Computed values

At the HSE06 level, interstitial oxygen close to the interface of m-HfO2(001) with amorphous SiO2 (0.3 Å into the monoclinic HfO2 from interface 2, bonded to 2 O at charge +2, bonded to 2 Hf + 1 Si at charge -2) (remark: one site in one model; the defect moves or rebonds away from this site; its depth differs with its charge; this method missed its lab check; includes rebonding) shows an optical level for charge +1 to 0, above the valence-band maximum of monoclinic HfO2 of 4.03 eV, a relaxation energy after the vertical transition from charge +1 to 0 of 2.11 eV and a ΔQ (+1/0) of 16.4 amu^½ Å.